Calculations on a BaTiO<sub>3</sub>(001) thin-film capacitor (polar tetragonal P4mm phase) with O-terminated RuO<sub>2</sub>(110) electrodes at zero bias (short circuit) (11 cation planes thick, ending in TiO2, rutile RuO2 strained to fit the film, abrupt single-domain model, at the interface that the polarization points away from) with r2SCAN+rVV10 (remark: not checked against measurements) yield a density of atomic contacts across the interface between film-side Ti and electrode-side Ru of 12.7 per nm², a closest Ti(film)···Ru(electrode) contact of 3.28 angstrom and an interatomic distance averaged over Ti(film)···Ru(electrode) contacts of 3.39 angstrom.